Simulation summary

[PBEsol on HSE06 geometries] m-HfO₂, Sc_{Hf}-Si_{Hf} associate, charge 0, spin 1/2, about C1 symmetry, nucleus: Sc with 6 O at 2.05 to 2.27 Å, part of the defect, 3.04 Å from the atom with the most spin (remark: not checked against measurements; a lower, rearranged state exists): quadrupole coupling eQVzz/h of ⁴⁵Sc = -32.7 MHz
[r2SCAN] GaP, N_{P}-V_{Ga} associate, charge -1, C3v symmetry, local vibrational mode: the highest of 2, 2-fold degenerate (remark: the cell may be too small): isotope shift of the harmonic wavenumber (¹⁵N in place of ¹⁴N at the defect's N) = -19.5 cm-1
[HSE06-D3(BJ)//r2SCAN+rVV10] GaN (101̄0) surface, otherwise clean, reaction NH3(g) + C2H5* → NH2* + C2H6(g) (exchange with a surface group; the molecule's H atom bonds to the surface group's C atom, and the rest of the molecule stays on the surface) at a surface Ga atom, next to an H-covered N atom, in-plane cell area 1.32 nm² (remark: not checked against measurements): activation barrier (from the adsorbed state) = 1.70 eV, transition-state energy (relative to the separated reactants) = 0.03 eV, reverse barrier (from the adsorbed products) = 0.25 eV
[rev-vdW-DF2] barrier-top configuration for H diffusion into ferromagnetic Ni(100), 1.8 H/nm², most stable subsurface site at depth ≤ 2.15 Å ↔ most stable site at depth 2.15–4.3 Å: height of H above the clean surface's top atoms = -2.23 Å, distance from H to the nearest Ni = 1.55 Å, Bader charge of H = -0.18 e, change in the slab's magnetic moment = -0.7 μB
[transition-state theory on r2SCAN+rVV10] α-cristobalite SiO2(101) with 4.9 single silanols per nm², reaction Y-O-H* + ZnEt2 → Y-O-ZnEt* + C2H6 (next cycle's ligand exchange; following O-H* + YCp3 → O-Y(C5H5)2* + CpH and then O-Y(C5H5)2* + H2O → O-Y(C5H5)(OH)* + CpH and then O-Y(C5H5)(OH)* + H2O → O-Y(OH)2* + CpH; the grafted Y is bonded to three O and one OH of the surface), 1.63 nm² cell (remark: this method missed its lab check on barriers; a surface group had already gained or lost an atom, unlike in the equation; the reference surface relaxed to a lower form; the starting fragment isn't quite the equation's): log10 of the rate of crossing the barrier in s⁻¹ (from the gas at 1 Torr, per free site, 200 °C) = -2.0, log10 of the rate of crossing the barrier in s⁻¹ (from the gas at 1 Torr, per free site, 300 °C) = -1.5, log10 of the rate of crossing the barrier in s⁻¹ (from the gas at 1 Torr, per free site, 400 °C) = -1.2, log10 of the rate constant of crossing the barrier in s⁻¹ (from the adsorbed state, 100 °C) = -3.9, log10 of the rate constant of crossing the barrier in s⁻¹ (from the adsorbed state, 200 °C) = -0.2, log10 of the rate constant of crossing the barrier in s⁻¹ (from the adsorbed state, 300 °C) = 2.1
[r2SCAN+rVV10] Ge(111), with one Br on each top Ge atom, etch step (*Ge)3GeBr + NH3(g) → (*Ge)3Ge(NH2) + HBr(g) (NH3 replacing Br), 1.25 nm² cell (remark: other bonds change too): zero-point correction to the activation barrier (from the adsorbed state) = 0.10 eV, zero-point correction to the transition-state energy (relative to the separated reactants) = 0.14 eV, zero-point correction to the reaction energy (from the separated reactants to the separated products) = -0.10 eV
[PBE0-D3(BJ)/SMD//B3LYP-D4 with no outer waters] aqueous conversion of [ReO3(C2HO4)(H2O)2] (distorted octahedral, singlet, ligand bound by 1 carboxyl O, protonated at carboxyl O) to [ReO3(C2HO4)(H2O)] (octahedral, singlet, ligand bound by 2 carboxyl O, protonated at carboxyl O), balanced by liquid water; ligand, in any protonation state: oxalate (remark: not checked against measurements): standard Gibbs energy change at 25 °C = -12.8 kJ/mol
[r2SCAN+rVV10] (100) surface of Si₀.₅Ge₀.₅ in the 2×1 reconstruction with one Cl at each end of every dimer, etch step (*Ge)GeCl3 + *Si-Cl → *Ge-*Si + GeCl4(g), where the two that stay were already bonded before the step (GeCl4 leaving, with a neighbour's Cl; once the site has reacted with 2 HCl), cleaving the 2.49 Å bond of the Ge initially bound to Cl (2.15, 2.15, 2.16 Å) and a second Ge (2.49 Å), 1.22 nm² slab cell (remark: includes the strain of a crowded layer; one random arrangement of the alloy): zero-point correction to the activation barrier = -0.05 eV
[r2SCAN] amorphous In-Ga-Zn oxide (In:Ga:Zn = 2:1:2), O atom (neighbours Zn at 1.97 Å (which has 4 O), In at 2.04 Å (6 O), In at 2.09 Å (5 O)), defect-free, quenched sample 6 (remark: not checked against measurements; a learned potential made the glass): initial-state O 1s binding-energy shift (relative to its element's mean in the defect-free film) = -0.74 eV
[r2SCAN+rVV10] bare (110) surface of GaAs, etch step (*As)2(*AsF)GaF → the surface without it + GaF(g) (GaF leaving; once the site has reacted with 1 F2), lateral cell size: 1.35 nm² (remark: not checked against measurements): reaction energy (to the separated products) = 2.60 eV, desorption energy of the gaseous product = 1.05 eV
[r2SCAN+rVV10] Mg- and Nb-codoped o-ZrO₂ (Pca2₁), Mg at 3.12% and Nb at 6.25% of the cation sublattice, stress-free boundary conditions, one quasirandom Zr₂₉Nb₂MgO₆₄ simulation cell, whole-cell polarization switching that swaps polar and spacer layers (remark: this method missed its lab check; another path to the same state is lower; real films switch at far lower fields): intrinsic coercive field from the path's steepest slope (forward) = 13.3 MV/cm, intrinsic coercive field from the path's steepest slope (backward) = 14.0 MV/cm
[LAK on r2SCAN geometries] Ga-Zn-O in the amorphous phase (Ga:Zn at. ratio 2:1), O atom (bonded to 2 Ga and 1 Zn; 3.11 Å from the defect) at an O vacancy holding one H (charge +1; as H on metal; the missing O was bonded to 2 Ga and 1 Zn; nearest metals Ga at 2.1 Å, Zn at 2.4 Å, Ga at 2.5 Å, Ga at 2.6 Å and Zn at 3.2 Å) (remark: such values missed their lab check; a learned potential made the glass): quadrupole coupling C_Q of ¹⁷O = 4.95 MHz
[HISS] β-Ga2O3 [C2/m], C on O's site next to a vacancy of O, on the O site with 3 Ga neighbours at a mean 1.91 Å and the O site with 4 Ga neighbours at a mean 2.01 Å, net spin 1 μB at charge +1 and 0 μB at charge 0, in a metastable form at charge 0 (remark: one charge is never the lowest (negative U); such values missed their lab check): relaxation energy (charge +1, from the geometry of charge 0) = 1.46 eV, Huang Rhys factor (charge +1, from the geometry of charge 0) = 41, effective phonon energy (charge +1, along the +1/0 configuration coordinate) = 31 meV, relaxation energy (charge 0, from the geometry of charge +1) = 1.12 eV, Huang Rhys factor (charge 0, from the geometry of charge +1) = 34, effective phonon energy (charge 0, along the +1/0 configuration coordinate) = 27 meV
[rev-vdW-DF2] reaction Rh(C2H4)2(Cp)* → Rh(C2H4)2* + (Cp)* on Rh(111) precovered with 5.1 O per nm², periodic surface cell of 1.57 square nanometres (remark: this method missed its lab check on clean surfaces' barriers; any barrier to entering the layer is left out; only an estimate, as no saddle converged): energy of the transition state relative to the gas-phase reactant = -0.34 eV
[PBEsol (partly with r2SCAN force constants) + T-matrix and Boltzmann transport] ZnTe, Ga_{Zn}, q = +1, defect density 1×10²⁰ cm⁻³, without phonon-carrier scattering (remark: the same calculation in r2SCAN missed its lab check on dopants that give free carriers; the defect's scattering is probably a little low): lattice thermal conductivity at 200 K = 33.3 W/(m K), lattice thermal conductivity at 400 K = 14.2 W/(m K), lattice thermal conductivity at 600 K = 8.26 W/(m K)
[transition-state theory on HSE06-D3(BJ)//r2SCAN+rVV10] otherwise clean InN(10-10), reaction GaCl2* → GaCl* + Cl* (decomposition of an adsorbed fragment; the group's Cl moves to a surface In atom that is three or more bonds from its site, and its Ga atom bonds to a surface N atom that is two bonds from its site) at two bonded surface atoms (In-H and N-GaCl2), 1.61 nm² cell (remark: r2SCAN+rVV10 missed its lab check on barriers; the surface rearranged as it relaxed): log10 of the rate constant of crossing the barrier in s⁻¹ (from the start of the path, 400 °C) = 11.0, log10 of the rate constant of crossing the barrier in s⁻¹ (from the start of the path, 550 °C) = 11.3, log10 of the rate constant of crossing the barrier in s⁻¹ (from the start of the path, 700 °C) = 11.6
[rev-vdW-DF2] Al(CH₃)₃ adsorbed on F-precovered Mo(321) with 10.8 F atoms per nm², periodic surface cell of 1.11 square nanometres (remark: a pose with a barely broken bond is lower; an adsorbed state may be short-lived; it may split as it lands): net Bader charge on the adsorbate = 0.09 e, work function change on adsorption = 0.21 eV, highest harmonic wavenumber of the adsorbate = 3006 cm-1
[r2SCAN ΔSCF on HSE06 geometries] (001)-oriented monoclinic HfO₂ on amorphous SiO₂, Si atom (bonded to 4 O at 1.60 to 1.64 Å; 7.7 Å from the defect's centre; 4.8 Å into the amorphous SiO2 from the other interface) at interstitial H (charge +1; 1.3 Å into the amorphous SiO2 from the interface) in a stack (remark: atoms' shifts narrowly missed their lab check; one small model of the interface; the frozen core made Si's shifts 12% too large in test molecules): core-level Si 2p binding-energy shift (relative to the same atom without the defect) = 0.17 eV
[r2SCAN ΔSCF on r2SCAN+rVV10 geometries] clean Cu(111), Si atom (bonded to N and 3 C) of intact adsorbed SiMe3(NH2), adsorbed at an areal density of 1.14/nm² (remark: not checked against measurements; the hole is probably overscreened in this small cell): core-level Si 2p3/2 binding-energy shift (relative to Si bonded to N and 3 C in gaseous SiMe3(NH2), after adding the adsorbate-free surface's work function) = -0.01 eV, final-state (screening) part of the Si 2p3/2 shift (relative to Si bonded to N and 3 C in gaseous SiMe3(NH2), after adding the adsorbate-free surface's work function) = -1.72 eV
[HSE06] a Si vacancy near the interface of Si2N2O on Si(001), 9.0 Å into the Si from interface 2, at a site bonded to 4 Si, Fermi level at the VBM of Si, against Si (remark: one site in one model; the defect moves or rebonds away from this site; not checked against measurements): formation energy (charge -1) = 4.72 eV, formation energy (charge -2) = 5.65 eV
[r2SCAN with HSE06 band edges] Ta₃N₅ [Cmcm, No. 63], Ir_{Ta}, occupying 8f with 6 N neighbours at an average 2.09 Å (remark: spin-orbit coupling matters here, and is left out; less sure for a partly filled d or f shell; a charge may not be stable; an unsure finite-size correction): transition level above valence band (+6/+5) = 0.23 eV, transition level below conduction band (+6/+5) = 2.04 eV
[r2SCAN molecular dynamics] two-dimensional WS₂ monolayer, one impact of a neutral 25 eV Ar atom, at normal incidence onto a 0 K slab, trajectory passing 0.49 Å from S at the top and 1.42 Å from W 1.6 Å lower, depths measured from the host's highest atom, positive downward, negative above (remark: one trajectory, not a mean): depth of the projectile (at 1.2 fs) = -3.67 Å, depth of the projectile (at 7.1 fs) = -3.02 Å, depth of the projectile (at 13.1 fs) = -2.37 Å, depth of the projectile (at 19.4 fs) = -1.73 Å, depth of the projectile (at 25.6 fs) = -1.24 Å, depth of the projectile (at 29.6 fs) = -1.03 Å
[rev-vdW-DF2] the reaction CH3OH* → CH3O* + H* on Ru(0001) precovered with 5.9 O per nm², 1.02 nm² cell (remark: this method missed its lab check on clean surfaces' barriers; any barrier to entering the layer is left out): energy of the transition state relative to the gas-phase reactant = -0.01 eV
[r2SCAN] clean Al(100), one impact of a neutral 25 eV Ar atom, normal impact on a slab at 0 K, aimed 0.1 Å away from the topmost Al, with a top Al atom 0.10 Å off the incident axis and another Al, 2.1 Å deep, 1.90 Å off it, taken when the force acting on the projectile is strongest (remark: not checked against measurements; one trajectory, not a mean): potential energy (relative to the slab at rest and the projectile far away) = 11.01 eV